Computed values

Crystal & Symmetry & measured & Functional & Formation energy [eV atom⁻¹] \\
\hline
berlinite (aluminum orthophosphate) & P3_121 & formation enthalpy -1734 kJ/mol (hexagonal, 298.15 K) & r2SCAN & -2.86 \\
SrZn2Ti2O7 & Imm2 & - & r2SCAN & -2.77 \\
RbGdTe4 & P4/nbm & - & r²SCAN+rVV10 & -1.11 \\
BaSr2Hf2O7 & I4/mmm & - & r2SCAN & -3.53 \\
CaCu2O2 & I4_1/amd & - & r2SCAN & -1.54 \\
FeAsTe & P2_1/c & - & r2SCAN & -0.12 \\
GaCrO3 & C2/c & - & r²SCAN+U & -2.27 \\
Ba3Ho4O9 & R32 & - & r2SCAN & -3.51 \\
Ba3SnSb2O9 & P-3m1 & - & r2SCAN & -2.26 \\
TiV3N4 & Pm-3m & - & r2SCAN & -1.43 \\
CuBe2GaSe4 & I-42m & - & r2SCAN & -0.73 \\
AlNbO4 & Pbcn & - & r2SCAN & -3.07 \\
NaY(PO4)F & C2/m & - & r2SCAN & -3.21 \\
BaCeN2 & P6_3/mmc & - & r2SCAN & -1.28 \\
TiS & P63/mmc & formation enthalpy -65 kcal/mol, or -1.41 eV/atom (298 K) & r2SCAN & -1.59 \\
half-Heusler ZrIrAs & - & - & r2SCAN & -1.06 \\